[r2SCAN meta-GGA] AlNbO4 (space group Pnc2): cell volume per atom = 10.1 Å3/atom
[GGA-PBE] ordered CdS0.5Te0.375Se0.125 (space group P3m1): cell volume per atom = 30.2 Å3/atom